Simulation summary

We ran HSE06 on Al on W's site in 2H-WS2 [P63/mmc] (remark: further charges may be stable) and found that its acceptor level (0/−1) above E_v is 0.39 eV and its acceptor level (0/−1) below E_c is 1.20 eV.
We ran HSE06 on interstitial Al in Al4BaS7 [Pmn21, No. 31] (remark: further charges may be stable) and found that its triple donor level (+3/+2) above E_v is 1.17 eV, its triple donor level (+3/+2) below E_c is 2.99 eV, its double donor level (+2/+1) above E_v is 1.99 eV and its double donor level (+2/+1) below E_c is 2.17 eV.